First-principles data

- BN (F-43m), S on N's site, charge +1, no free-carrier scattering, 1e20 defects/cm³: r²SCAN + T-matrix and Boltzmann transport (remark: this method missed its lab check on dopants that give free carriers; the defect's scattering is probably a little low) thermal conductivity (lattice part, 200 K) 1040 W/m-K, thermal conductivity (lattice part, 400 K) 393 W/m-K, thermal conductivity (lattice part, 600 K) 298 W/m-K
- clean Cu(111), reaction [C4H9S]* + HfCp2Cl2 → Cl* + [C4H9S]Hf(C5H5)2Cl (HfCp2Cl2 = dichlorobis(cyclopentadienyl)hafnium) at a full inhibitor layer of butanethiol (bound by BuSH → C4H9S* + ½ H2; 6.1 per nm²), less one molecule per cell,, at a gas pressure of 10 Pa, in a 1.48 nm² simulation cell: transition-state theory on optB88-vdW//r²SCAN+rVV10 (remark: not checked against measurements; an inhibitor lifts off the surface, over an unknown barrier; from a constrained structure, not a true saddle; with estimated vibrations) log10 of the first-order rate constant for reaction of the adsorbed species, in s⁻¹, at 250 °C -18.7
- monoclinic ZrO2 (P21/c), Cl migration by the vacancy mechanism, path: the lowest for long-range travel within one plane, on O's site, paired with a vacancy of O, charge +3: GGA-PBEsol (remark: a rival form or path lies close; not checked against measurements) migration volume ΔVm = ∂Em/∂P -7.6 Å³, rate of change of the diffusion barrier with equibiaxial tensile strain in the (001) plane -73 meV/%, strain derivative of the migration barrier for uniaxial stress along [100] (tensile strain positive) 64 meV/%
- amorphous SiO₂ with a surface fluorine density of 4.1 nm⁻², C atom (in C3H6O; bonded to 3 H and C; C-C 1.51 Å) of reacted acetone (inserted into a surface Si-O bond), adsorption density 0.69 nm⁻²: PBEsol ΔSCF on r²SCAN+rVV10 geometries (remark: not checked against measurements; one small patch, and a learned potential made the glass; the surface is metastable, as it has a lower form; other products may be lower) core-level C 1s binding-energy shift (relative to C bonded to 3 H and C in gaseous acetone) -0.70 eV
- clean W(110), tetrakis(ethylmethylamido)hafnium adsorbed on a full inhibitor layer of ethanol (bound by EtOH → C2H5O* + ½ H2; 6.7 per nm²), less one molecule per cell,, in-plane cell area 1.48 nm²: r²SCAN+rVV10 (remark: not checked against measurements; the reference layer relaxed to a lower form) non-dissociative adsorption energy (negative if bound) -0.84 eV
- polar o-phase (Pca21) Hf₀.₅Zr₀.₅O₂ (001) film with 8 layers of metal ions and vacuum on both sides, P ∥ c, alternating Hf/Zr planes, 1 × (OH⁻ on the P+ face, H⁺ on the P− face) adsorbed per 26 Å²: one-shot HSE06 on r²SCAN+rVV10 orbitals and geometries (remark: not checked against measurements; rough, as the bare film leaves this phase) ΔE_rxn per pair of charges added to the faces (clean-slab reference, H₂O consumed, exothermic if negative) -0.816 eV
- the third transition state in the aqueous cleavage of the Si-N bond of Si(NH2)3-NHSi(CH3)3 (a cluster model of SiCN) by acid hydrolysis with H3O⁺, 3 further explicit waters, etchant at 1 mol/L, associative path; at this point: 2 H transfers: ωB97M-V/SMD//B3LYP-D4 Wiberg bond index of the Si–N bond to the leaving group 0.78, IAO atomic charge at the Si centre 1.72 e, IAO charge q(N) of the leaving atom -1.16 e
- thermal ALD of Ir on Ir(111) from IrCl(CO)3, then O2, doses: 10 Pa for 2 s then 100 Pa for 10 s, with 5 s purges: a mean-field microkinetic model on optB88-vdW//rev-vdW-DF2 (worse than guessing on published processes) (remark: this model missed its lab check; the model has no sink for the precursor's carbon, so any that stays limits growth; self-limited growth; growth may be false, as it's under a layer whose volatility is assumed) net Ir deposition per ALD cycle at 200 °C 2.8 atoms/nm²
- gaseous ReMe, name: methylrhenium: ωB97X-D3(BJ) ZPVE 0.941 eV, lowest harmonic vibrational wavenumber 586 cm-1, highest harmonic vibrational frequency 3111 cm-1
- amorphous InGaO_x (In/Ga = 1/1), O atom (bonded to 1 In and 2 Ga; 2.72 Å from the defect) at an O vacancy holding one H (charge +1; as H on metal; the missing O was bonded to 1 In and 2 Ga; nearest metals Ga at 1.8 Å, Ga at 2.2 Å, In at 2.5 Å, Ga at 2.8 Å and In at 3.6 Å): r²SCAN (remark: not checked against measurements; a learned potential made the glass; without the cell's charged background, about 0.2 eV higher per unit of positive charge; with the core hole its sign may differ) initial-state oxygen 1s core-electron binding energy minus its mean value in the film without defects -0.40 eV, O 1s BE shift (initial state only, same atom, defective minus pristine) 0.05 eV
- Al (Fm-3m), Mn-F pair (Mn on Al's site and F off-centre on a vacant Al site), 108-site supercell: RPBE on rescaled r²SCAN geometries (remark: the same calculation in r2SCAN missed its lab check on indium's pairs in Cu and Ag; takes r2SCAN's k-mesh correction, which is too large for this functional; may include binding to the vacancy beside F; may not be converged with the k-mesh) binding energy of the lowest-energy configuration found (positive = attractive) 0.096 eV
- low-density non-crystalline InGaZnO₄ (mass density 5.24 g/cm³), In atom (with a share of the trapped electrons; neighbours O at 2.14, 2.18, 2.22 and 2.47 Å; nearest metal In at 2.93 Å; 1.75 Å from the defect) at an O vacancy (charge 0; the missing O was bonded to 2 In and 1 Zn; nearest metals In at 1.6 Å, In at 1.7 Å, Zn at 2.2 Å, Ga at 3.2 Å and Zn at 3.3 Å): r²SCAN ΔSCF (remark: not checked against measurements; a learned potential made the glass) In 3d XPS binding energy shift vs. the mean over In atoms in the defect-free film -0.28 eV
- gaseous GaMe(SiMe3)⁺, singlet, cation of: methyl(trimethylsilyl)gallium: ωB97X-D3(BJ) Ga(center)–C(ligand) distance 1.924 angstrom, Ga–Si separation 2.432 angstrom, angle subtended at Ga by C and Si 180 deg
- amorphous In2O3, In atom (bonded to 6 O; 3.54 Å from the defect) at an O vacancy holding one H (charge -1; as H on metal; the missing O was bonded to 3 In; nearest metals In at 2.1 Å, In at 2.4 Å, In at 2.5 Å, In at 3.2 Å and In at 3.6 Å): r²SCAN (remark: such values missed their lab check, which had only other elements; a learned potential made the glass; it may ionize in a larger cell; metals trap two of the electrons, and in HSE06 such forms are almost never as stable as charge +1; includes a lasting rearrangement of the glass) ¹¹⁵In nuclear quadrupole coupling constant (C_Q) 101 MHz, quadrupolar asymmetry 0.37
- polar orthorhombic Hf₀.₅Zr₀.₅O₂ (space group 29) with cation-site Gd at 6.25% and compensating O vacancies on 1.56% of the O sublattice, (111) epitaxial film, biaxial strain of 0%, alloy modelled by one Hf₁₅Zr₁₅Gd₂O₆₃ SQS, spatially uniform switching by oxygen transit through the metal planes, via Pbcm: r²SCAN+rVV10 (remark: not checked against measurements) barrier height for polarization switching 144.0 meV per formula unit, energy of the switched state relative to the initial state, with the dopant sites unchanged 4.0 meV per formula unit, half the switched polarization along c 66.0 μC/cm2, out-of-plane spontaneous polarisation 38.4 μC/cm2
- dissociative electron capture by gaseous WOF₄(AsH₃) to form the WOF₄⁻ anion and neutral AsH₃: B2GP-PLYP-D3(BJ)//ωB97X-D3(BJ) (remark: not checked against measurements) 0 K thermochemical threshold energy -1.80 eV